Computed values

HSE run on PbRuO3 (Pnma, no. 62) (remark: doubtful) finished: atomic volume = 12 A^3/atom